DFT results

An isolated sheet of InS (indium monosulfide) was studied in WC, where its CBM depth below vacuum equals 4.5 eV. Within PW91, an isolated sheet of Mg₂GeBr₆ (same cell size and shape as Mg₂SnBr₆) is found to have a CBM depth below vacuum of 3.7 eV.